DFT results

Crystal & System & Theory & new Ge–O bond length in the product [Å] & new Ge–H bond length in the product [Å] \\
\hline
Ge(100)-(2×1) with mixed SH/H termination, one SH and one H on every dimer, all SH on a common side of the row & etch step (*Ge)2(*GeH)Ge(SH) + H2O(g) → (*Ge)(*GeH)Ge(OH)(SH) + *GeH (H2O breaking the Ge-Ge back bond), at a site where one Ge atom starts bonded to S at 2.26, Ge at 2.45, Ge at 2.46, Ge at 2.50 Å, 1.28 nm² cell & r2SCAN+rVV10 & 1.80 & 1.53 \\